First-principles data

TlIrTeO$_{6}$ (Imma) by r²SCAN → ΔH$_{f}$ -0.93 eV atom⁻¹
Pt$_{8}$Al$_{2}$Sb (C2/m) by r²SCAN → ΔH$_{f}$ -0.53 eV atom⁻¹
MnPdAu$_{2}$ (P4/mmm) by r²SCAN → ΔH$_{f}$ -0.36 eV atom⁻¹
C$_{16}$H$_{28}$N$_{6}$O$_{16}$U$_{2}$ (P-1) by r2SCAN+rVV10 → ΔH$_{f}$ -0.67 eV atom⁻¹
Pt$_{2}$CrAl (I4/mmm) by r²SCAN → ΔH$_{f}$ -0.77 eV atom⁻¹
Cs$_{3}$Re$_{4}$O$_{4}$(PO$_{4}$)$_{3}$ (P-43m) by r²SCAN → ΔH$_{f}$ -2.03 eV atom⁻¹
ZrZnAl$_{2}$ (P4/mmm) by r²SCAN → ΔH$_{f}$ -0.52 eV atom⁻¹
C13H11N3O3 (Pc) by r2SCAN+rVV10 → ΔH$_{f}$ -0.09 eV atom⁻¹
HgC$_{3}$NH$_{4}$Br$_{2}$ (P-1) by r2SCAN+rVV10 → ΔH$_{f}$ -0.20 eV atom⁻¹
La2CuAg (P4/mmm) by r²SCAN → ΔH$_{f}$ -0.19 eV atom⁻¹
K$_{2}$HoWO$_{4}$(PO$_{4}$) (Ibca) by r²SCAN → ΔH$_{f}$ -2.83 eV atom⁻¹
LaMg$_{2}$CrH$_{8}$ (P-3m1) by r²SCAN → ΔH$_{f}$ -0.34 eV atom⁻¹